{"formula": "tetragonal Zr4NiZn3", "sg": "P4/mmm, no. 123", "case": "zinc-site mercury (site 2 of 2), site fraction 1/12", "xc": "vdW-DF2", "remark": "doubtful: it includes the strain energy of another functional's geometry", "substitution energy E_sub [eV]": 1.1}
{"formula": "hexagonal SrMg6Au4", "sg": "P-6m2, no. 187", "case": "neutral oxygen at an interstitial site, supercell size: 33 atoms, reference: pure elements", "xc": "PBEsol+D3(BJ)", "remark": "doubtful: it includes the strain energy of another functional's geometry", "formation energy [eV]": -3.5}